Calculated properties

[SCAN+rVV10] Zr2Nb2Cr6CoNi (P2/m), on the lattice of Ta2Nb2Cr6CoNi: DOS within ~0.4 eV of EF = 1.159 states/eV per atom
[r2SCAN meta-GGA] tetragonal Nb₅Ge₃, pressurized to 5 GPa: DOS within ~0.4 eV of EF = 0.404 states/eV per atom
[GGA-PBEsol] In₂PdNi (Pmm2), -1% isotropic strain within the (001) plane: DOS within ~0.4 eV of EF = 0.404 states/eV per atom, elastic strain energy = 2.119 meV/atom, average in-plane normal stress (+ tensile, − compressive) = -2.156 GPa
[DFT-LDA] Ag₃MnSe₄ (I4̄2m), ferromagnetically ordered: DOS within ~0.4 eV of EF = 0.474 states/eV per atom, spin polarization around the Fermi energy = 52.21 %, maximum site-projected spin moment = 2.349 μ_B